First-principles data

| crystal | space group | case | method | inertial (conductivity) effective mass at 300 K with 10²⁰ electrons/cm³ [m_0] | peak thermoelectric power factor (PF) for electrons at 300 K with a constant relaxation time of 10 fs [μW/(cm K²)] | n-type PF_max (best axis, 300 K, τ = 10 fs) [μW/(cm K²)] | p-type conductivity mass at 300 K and a doping level of 10²⁰ cm⁻³ [m_0] | p-type PF_max (300 K, τ = 10 fs) [μW/(cm K²)] | best-axis power factor S²σ at optimal hole doping at 300 K for a relaxation time of 10 fs [μW/(cm K²)] |
|---|---|---|---|---|---|---|---|---|---|
| telluronevskite (Bi₃TeSe₂) | - | temperature: 300, doping: 20 | r²SCAN with spin-orbit coupling | 0.26 | 9.8 | 13.0 | 0.33 | 10.7 | 15.9 |
| SrAgP | P6₃/mmc, #194 | temperature: 300, doping: 20 | r²SCAN with spin-orbit coupling | 0.65 | 37.2 | 51.3 | 0.24 | 5.3 | 7.4 |